Cs2LiSbI6 (Fm-3m), -0.75% biaxial strain in the (001) plane; DFT (PBEsol) (remark: without LO-TO splitting); highest zone-center phonon frequency 216 cm⁻¹
potassium hexafluorobismuthate(V) (KBiF₆) (P4₂/mcm, No. 132); DFT (PBEsol); calculated band gap 2.99 eV
monoclinic Pt$_2$Ni$_2$SiGe$_3$ (Pm); MACE-MPA-0 (machine-learned potential); lowest optical phonon at the zone centre (negative if imaginary) 69.11 cm⁻¹
monoclinic NiFe (C2/m), biaxial ε$_∥$ = -0.75%, (001) plane; DFT (PBEsol); lattice constant a 8.137 Å; lattice constant b 2.459 Å; lattice constant c 4.346 Å; density 8.873 g/cm³; mean distance to the nearest neighbour 2.407 Å; shortest distance from Fe to its first shell of neighbours 2.407 Å [experiment: unstrained NiFe (tetrataenite, P4/mmm): density 8.275 g/cm³ (calculated from cell)]